DFT results

B19 TiPt (space group Pmma)
functional: r2SCAN+SOC
density of states N(E) averaged over approximately EF ± 0.2 eV: 0.833 states/eV per atom
mean Fermi velocity ⟨vF⟩: 3.600 10⁵ m/s

scheelite-type TcKO4
functional: PET-OMAD-S (machine-learned potential)
remark: without LO-TO splitting
highest-frequency Γ mode without LO–TO splitting: 923 1/cm

VSeTe (space group P3m1)
functional: MS2
density of states N(E) averaged over approximately EF ± 0.2 eV: 0.501 states/eV per atom
mean Fermi velocity ⟨vF⟩: 2.790 10⁵ m/s
spin polarization P close to the Fermi level: 68.95 %
max. atomic spin moment ms: 1.506 μB

K3RbSe2 (space group P-4m2)
functional: PET-OMAD-S (machine-learned potential)
atomic volume: 38.1 Å³/atom

Cu2STe (space group R3m)
functional: HISS+SOC
calculated band gap: 0.00 eV

TaAg3Te4 (space group P-43m)
functional: r2SCAN meta-GGA
enthalpy of formation: -0.27 eV per atom

SrBa2As2 (space group P-3m1)
functional: N12
elastic stiffness c44: 18.94 GPa
largest normal-mode wavenumber at the simulation cell's Brillouin-zone center: 137.8 1/cm
energy relative to the composition-weighted average of Sr3As2 and Ba3As2 in their P-3m1 forms: 25.81 meV per atom
ν_VRH: 0.313
vL (polycrystal): 3.183 km s⁻¹
shear sound speed (polycrystalline): 1.660 km s⁻¹

ZnInF3 (space group Pm-3m)
functional: HSE06 hybrid DFT
lattice parameter a: 4.157 Å
mass density: 5.482 g/cm³
mean distance to the closest neighbouring atom: 2.251 Å

Cd2Li2PSb (space group R3m)
functional: RPA@r2SCAN
remark: doubtful: it includes the strain energy of another functional's geometry
enthalpy of formation: -0.47 eV per atom

γ′-AlNi3, under biaxial strain of +3.6% in the (110) plane, other dimensions fixed
functional: r2SCAN+rVV10
total magnetic moment per atom: 0.23 μB/atom
measured: unstrained AlNi3 (Pm-3m): saturation moment per atom = 0.0563 μB (magnetization measurement)

Li2MgCdN2 (space group R3m)
functional: WC
remark: doubtful: it includes the strain energy of another functional's geometry
enthalpy of formation: -0.34 eV per atom

CuBa4LiC2O10 (space group I-42m)
functional: MACE-MPA-0 (machine-learned potential)
enthalpy of formation: -2.26 eV per atom

Zn5S2Te3 (space group Imm2)
functional: Stillinger-Weber (force field)
atomic volume: 24.9 Å³/atom

Ca3NF3 (space group Pm-3m)
functional: r2SCAN+D3(BJ)
electron effective mass: 0.49 mₑ

BiSCl (space group P21/m)
functional: rVV10
minimum optical phonon frequency ω_min at the Γ point (imaginary modes negative): 35.92 1/cm

PtHfSSe3 (space group Pm)
functional: optB88-vdW
atomic volume: 23.1 Å³/atom

NiIrZrMg (space group F-43m)
functional: DFT (PBEsol)
K0: 161 GPa

BiAlCsH (space group P3m1)
functional: DFT (PBEsol)
electron effective mass: 0.06 mₑ

TiSi4TaC6 (space group P3m1), under biaxial strain of +2.4% in the (10-10) plane, other dimensions fixed
functional: DFT (PBEsol)
remark: doubtful: the average over energy may be far from the value at the Fermi level itself, and can even change the other way
density of states N(E) averaged over approximately EF ± 0.4 eV: 0.186 states/eV per atom

Ni2TaTi3 (space group Fmm2)
functional: mBEEF
remark: doubtful: it includes the strain energy of another functional's geometry
enthalpy of formation: -0.29 eV per atom

VPd (space group P4/nmm)
functional: DFT (PBEsol)
enthalpy of formation: -0.19 eV per atom

ZrNH (space group F-43m)
functional: HSE06 hybrid DFT
calculated Eg^dir: 2.877 eV

Ba3MgAg2 (space group P4/mmm)
functional: HSE06 hybrid DFT
minimum optical phonon frequency ω_min at the Γ point (imaginary modes negative): 36.70 1/cm

AlWMo2 (space group Fm-3m)
functional: HSE06 hybrid DFT
calculated band gap: 0.00 eV

Pd3TaTi4 (space group P4/mmm)
functional: DFT (PBEsol)
atomic volume: 15.6 Å³/atom

ScPdAs (space group Pnma)
functional: HSE06 hybrid DFT
remark: doubtful: it includes the strain energy of another functional's geometry
enthalpy of formation: -1.36 eV per atom

ScZr2N3 (space group P-3m1), on the lattice of YZr2N3
functional: vdW-DF-cx+U+SOC
density of states N(E) averaged over approximately EF ± 0.2 eV: 0.290 states/eV per atom

SrSiSO6 (space group P312)
functional: BEEF-vdW
remark: without LO-TO splitting
highest-frequency Γ mode without LO–TO splitting: 856 1/cm

Zn6ZrLu (space group P-6m2)
functional: OFR2
remark: doubtful: it includes the strain energy of another functional's geometry
enthalpy of formation: -0.29 eV per atom

AlFeMnMo (space group P4mm), +2.4% equibiaxial strain in (100)
functional: HSE06 hybrid DFT
minimum optical phonon frequency ω_min at the Γ point (imaginary modes negative): 166.0 1/cm

Ta4P4Te3Se (space group C2)
functional: DFT-LDA
density of states N(E) averaged over approximately EF ± 0.4 eV: 0.447 states/eV per atom

AuPt2Ti3 (space group P4/mmm)
functional: r2SCAN meta-GGA
density of states N(E) averaged over approximately EF ± 0.2 eV: 1.140 states/eV per atom